DFT results

* formation of the SiH3⁺ fragment ion via e⁻ + B(SiH3) → B + SiH3⁺ + 2e⁻ in the gas phase: r2SCAN-D4//ωB97X-D3(BJ) (remark: not checked against measurements; a structure keeps a stray imaginary mode) minimum energy thermochemically required for the reaction at 0 K 10.84 eV
* the gas-phase dissociative ionization e⁻ + ReI → Re⁺ + I + 2 e⁻: r2SCAN-D4//ωB97X-D3(BJ) (remark: not checked against measurements; includes a large, rough spin-orbit shift; a ground state's spin is unsure) minimum energy thermochemically required for the reaction at 0 K 9.89 eV
* the gas-phase dissociative ionization e⁻ + c-Si5H10 → H9Si5⁺ (SMILES [SiH]1[SiH2][SiH2][SiH2][SiH2]1) + H + 2 e⁻, parent molecule: cyclopentasilane: ωB97M-V//ωB97X-D3(BJ) (remark: not checked against measurements) minimum energy thermochemically required for the reaction at 0 K 10.28 eV
* the gas-phase dissociative ionization e⁻ + Si(iPr)F2 → Si(iPr)F + F⁺ + 2 e⁻: B2GP-PLYP-D3(BJ)//ωB97X-D3(BJ) (remark: not checked against measurements) minimum energy thermochemically required for the reaction at 0 K 22.62 eV
* dissociative electron capture by gaseous WHF3 to give WF3⁻ and atomic hydrogen: r2SCAN-D4//ωB97X-D3(BJ) (remark: not checked against measurements) minimum energy thermochemically required for the reaction at 0 K 1.75 eV
* TiCl3⁻ formation from gaseous Ti(GeH3)Cl3 by electron-induced dipolar dissociation with loss of GeH3⁺: r2SCAN-D4//ωB97X-D3(BJ) (remark: not checked against measurements) minimum energy thermochemically required for the reaction at 0 K 8.06 eV
* the gas-phase dissociative electron attachment e⁻ + Nb(OH) → Nb⁻ + OH: r2SCAN-D4//ωB97X-D3(BJ) (remark: not checked against measurements; an atom's spin-orbit lowering may be too small) minimum energy thermochemically required for the reaction at 0 K 4.18 eV
* reaction GeH3Cl(g) + e⁻ → GeH3⁺(g) + Cl(g) + 2e⁻: PBE0-D3(BJ)//ωB97X-D3(BJ) (remark: not checked against measurements) minimum energy thermochemically required for the reaction at 0 K 12.08 eV
* gas-phase dipolar dissociation GaCl2(OCH2CF3) + e⁻ → GaCl2⁻ + OCH2CF3⁺ (rearranged) + e⁻: PBE0-D3(BJ)//ωB97X-D3(BJ) (remark: not checked against measurements) minimum energy thermochemically required for the reaction at 0 K 8.52 eV
* gas-phase ion-pair formation e⁻ + MgH(tBu) → MgH⁻ + tBu⁺ + e⁻: PBE0-D3(BJ)//ωB97X-D3(BJ) (remark: not checked against measurements) minimum energy thermochemically required for the reaction at 0 K 7.78 eV
* gas-phase dissociative ionization e⁻ + CH3CO → CMe + O⁺ + 2 e⁻, parent molecule: acetyl radical: PBE0-D3(BJ)//ωB97X-D3(BJ) (remark: not checked against measurements) minimum energy thermochemically required for the reaction at 0 K 21.68 eV
* the gas-phase ion-pair formation e⁻ + NC4H8 → C4H7N⁺ (SMILES C1=NCCC1) + H⁻ + e⁻, parent molecule: the neutral radical of the pyrrolidino ligand: r2SCAN-D4//ωB97X-D3(BJ) (remark: not checked against measurements) minimum energy thermochemically required for the reaction at 0 K 9.68 eV
* gas-phase dissociative electron attachment e⁻ + SiHMe2Cl → SiHMeCl + CH3⁻: PBE0-D3(BJ)//ωB97X-D3(BJ) (remark: not checked against measurements) minimum energy thermochemically required for the reaction at 0 K 3.86 eV
* AsOBr2 + Br⁻ channel of DEA to gaseous AsOBr3: B2GP-PLYP-D3(BJ)//ωB97X-D3(BJ) (remark: not checked against measurements) minimum energy thermochemically required for the reaction at 0 K -0.91 eV
* gas-phase dissociative ionization e⁻ + Sn(NMe2)3 → Sn(NMe2)2 + NMe2⁺ + 2 e⁻: B2GP-PLYP-D3(BJ)//ωB97X-D3(BJ) (remark: not checked against measurements; a ground state's spin is unsure; the ion is taken intact, though it has a lower isomer) minimum energy thermochemically required for the reaction at 0 K 9.59 eV
* the gas-phase dissociative ionization e⁻ + Nb(OH)3 → Nb(OH)2⁺ + OH + 2 e⁻: r2SCAN-D4//ωB97X-D3(BJ) (remark: not checked against measurements; a ground state's spin is unsure) minimum energy thermochemically required for the reaction at 0 K 11.56 eV
* F⁻ formation via the gas-phase ion-pair process RhF + e → F⁻ + Rh⁺ + e: CCSD(T)//ωB97X-D3(BJ) (remark: not checked against measurements; an atom's spin-orbit lowering may be too small) minimum energy thermochemically required for the reaction at 0 K 8.05 eV
* gas-phase dissociative electron attachment e⁻ + RhCp(CO)(PH3) → RhCp(CO)⁻ + PH3: r2SCAN-D4//ωB97X-D3(BJ) (remark: not checked against measurements) minimum energy thermochemically required for the reaction at 0 K 0.49 eV
* the gas-phase dissociative electron attachment e⁻ + MoCpMe → MoCp + CH3⁻: PBE0-D3(BJ)//ωB97X-D3(BJ) (remark: not checked against measurements) minimum energy thermochemically required for the reaction at 0 K 3.06 eV
* electron-induced dipolar dissociation (DD) of an isolated Pd(OAc) molecule into Pd⁺ and [OAc]⁻: ωB97M-V//ωB97X-D3(BJ) (remark: not checked against measurements) minimum energy thermochemically required for the reaction at 0 K 7.86 eV
* gas-phase dissociative ionization e⁻ + ZrCl4(thf) → ZrCl4⁺ + THF + 2 e⁻, thf: tetrahydrofuran: r2SCAN-D4//ωB97X-D3(BJ) (remark: not checked against measurements) minimum energy thermochemically required for the reaction at 0 K 11.97 eV
* dissociative electron attachment to gas-phase W(CO)5(PH3) producing W(CO)5⁻ and PH3: r2SCAN-D4//ωB97X-D3(BJ) (remark: not checked against measurements) minimum energy thermochemically required for the reaction at 0 K -0.74 eV
* e + Nb(SH)2 → SH + Nb(SH)+ + 2e (dissociative ionization, gas phase): r2SCAN-D4//ωB97X-D3(BJ) (remark: not checked against measurements) minimum energy thermochemically required for the reaction at 0 K 10.76 eV
* gas-phase ion-pair formation e⁻ + HNsBu2 → CH3CHNHCH(CH3)CH2CH3⁺ + C2H5⁻ + e⁻, parent molecule: di-sec-butylamine: r2SCAN-D4//ωB97X-D3(BJ) (remark: not checked against measurements) minimum energy thermochemically required for the reaction at 0 K 8.54 eV